Calculated properties

At the DFT-r2SCAN level, Ta2Si [I4/mcm] shows a bulk resistivity × MFP, c direction of 15.05 10⁻¹⁶ Ω m².
According to PBEsol+D3(BJ), hcp Zn [P63/mmc] (-1.2% isotropic strain within the (0001) plane) has a bulk resistivity × MFP, c direction of 6.565 10⁻¹⁶ Ω m² and a ⟨σ∥⟩ (tension positive) of -3.291 GPa.
At the DFT-PBEsol level, L10 NiCu [P4/mmm] shows a bulk resistivity × MFP, c direction of 8.542 10⁻¹⁶ Ω m².
According to DFT-PBEsol, Be [P63/mmc] (uniaxial strain ε = -2.4% along [0001]) has a bulk resistivity × MFP, c direction of 21.91 10⁻¹⁶ Ω m² and a uniaxial stress (+ tensile, − compressive) of -9.387 GPa.
At the DFT-r2SCAN level, Ni3PdIn2 [P-6m2] shows a bulk resistivity × MFP, c direction of 15.57 10⁻¹⁶ Ω m².
At the DFT-r2SCAN level, NaAlSi [P4/nmm] shows a bulk resistivity × MFP, c direction of 716.3 10⁻¹⁶ Ω m².
At the DFT-PBEsol level, α-Hf shows a bulk resistivity × MFP, c direction of 11.39 10⁻¹⁶ Ω m².
According to DFT-r2SCAN, Hf2ZrCN2 [P3m1] has a bulk resistivity × MFP, c direction of 12.16 10⁻¹⁶ Ω m².
At the DFT-PBEsol level, AlB2-type HfB2 [P6/mmm] (at 10 GPa) shows a bulk resistivity × MFP, c direction of 23.11 10⁻¹⁶ Ω m².
According to DFT-r2SCAN, RhCuAl2 [P3m1] (lattice parameters set to AgCuAl2 values) has a bulk resistivity × MFP, c direction of 9.578 10⁻¹⁶ Ω m².
According to DFT-r2SCAN, HfZrTiN3 [I4mm] has a bulk resistivity × MFP, c direction of 18.96 10⁻¹⁶ Ω m².
At the DFT-PBEsol level, TiNbC2 [P4/mmm] (1:1 superlattice) shows a bulk resistivity × MFP, c direction of 9.472 10⁻¹⁶ Ω m².